Calculated properties

Q: What does r2SCAN+D3(BJ)-ATM give for the (100) facet of yttrium palladium arsenide YPdAs (space group Pnma, #62) (slab thickness = 13.9 Å)?
A: The surface energy is 1.7 J/m2.

Q: What does GGA-PBEsol give for the (110) surface of KCuH2 (space group C2/m) (16.6 Å film)?
A: The computed electronic band gap is 1.4 eV.

Q: What does GGA-PBEsol give for the (110) surface of Nb3W2Mo (space group P4mm) (9.0 Å film)?
A: The DOS within ~0.2 eV of E<sub>F</sub> is 0.864 states/eV per atom.

Q: What does evGW@r2SCAN give for a neutral Te antisite on the Se site (Te<sub>Se</sub>) in Cd<sub>6</sub>SSe<sub>2</sub>Te<sub>3</sub> (space group Pmm2, #25) (supercell of 24 atoms)?
A: The computed largest E<sub>g</sub> near the Fermi energy is 1.268 eV and the computed electronic gap between occupied and empty levels is 1.268 eV.

Q: What does GGA-PBEsol give for a neutral Sn-site vacancy (V<sub>Sn</sub>) (8-fold site) in La-Pt-Au-Sn compound La<sub>2</sub>Pt<sub>4</sub>AuSn<sub>3</sub> (space group P-4m2, #115) (30-atom cell, chemical potentials of the pure elements)?
A: The E<sub>f</sub> is 2.1 eV.

Q: What does HSE give for a neutral Cs vacancy in CsPdTe (space group C2/m) (36-atom cell)?
A: The DOS within ~0.4 eV of E<sub>F</sub> is 0.266 states/eV per atom.

Q: What does HSE12s give for the (11-20) facet of CuGeAsS (space group R3m, #160) (slab thickness = 7.6 Å)?
A: The computed E<sub>g</sub>^dir is 1.373 eV.

Task: estimate the GGA-PBEsol result for In substituting for Zr in ZrTe (space group P-6m2) (1 in 18).
Answer: DOS within ~0.4 eV of E<sub>F</sub> 0.342 states/eV per atom

Task: estimate the GGA-PBEsol result for a film, in (110) orientation, of Ag-In compound AgIn<sub>5</sub> (~9 Å thick).
Answer: a-axis length 4.549 angstrom, cell parameter along the b axis 13.73 angstrom, mean distance to the closest neighbouring atom 3.065 angstrom and out-of-plane distance between the outermost atoms 7.173 angstrom

Q: What does TM give for the (010) surface of CaNi2In2 (space group C2/m) (11.9 Å film) (remark: doubtful: it includes the strain energy of another functional's geometry)?
A: The surface energy is 1.3 J/m2.

Q: What does r2SCAN+D3(BJ) give for a neutral Te-site vacancy (V<sub>Te</sub>) (site 1 of 2) in Hf<sub>3</sub>SSe<sub>3</sub>Te<sub>2</sub> (space group P3m1, #156) (supercell of 36 atoms)?
A: The DOS within ~0.4 eV of E<sub>F</sub> is 0.257 states/eV per atom.

Task: estimate the MS1 result for alpha-VIr.
Answer: DOS within ~0.2 eV of E<sub>F</sub> 0.470 states/eV per atom and mean carrier speed at the Fermi energy 2.992 10⁵ m/s

Task: estimate the GGA-PBEsol result for a neutral W antisite on the Co site in Sr2CoWO6 (space group P21/c, no. 14) (40-site supercell).
Answer: average outward displacement of the defect's nearest neighbors -0.068 angstrom and largest displacement magnitude among host-lattice atoms 0.123 angstrom

Task: estimate the r²SCAN result for a neutral Ga antisite on the In site (Ga<sub>In</sub>) (next to 2 P and 2 Sb) in In<sub>2</sub>Ga<sub>3</sub>P<sub>2</sub>Sb<sub>3</sub> (space group Cm, #8) (30-atom cell, chemical potentials of the pure elements).
Answer: E<sub>f</sub> 0.0 eV

Q: What does LDA give for the (10-10) facet of Pd-Ni compound PdNi<sub>5</sub> (space group P-62m, #189) (slab thickness = 3.8 Å)?
A: The WF is 4.4 eV.

Q: What does PBEsol+SOC give for a Zn-for-Ga substitution (Zn<sub>Ga</sub>) in InGeGaTe<sub>3</sub> (space group P3m1, #156) (substitution level 1/4) (remark: doubtful)?
A: The substitution energy E<sub>sub</sub> is 0.1 eV.